With r2SCAN+rVV10, we obtain for Rb2SnSiTe4 [P21/c] an incompressibility of 16 GPa.
Calculations on CaMg5Au [Cmcm] with DFT (r2SCAN) yield an incompressibility of 44 GPa.
With r2SCAN+U, we obtain for Cu2Pd3O8 [C2/m] an incompressibility of 134 GPa.
With r2SCAN+rVV10, we obtain for Ga<sub>2</sub>SSe [#186] an incompressibility of 34 GPa.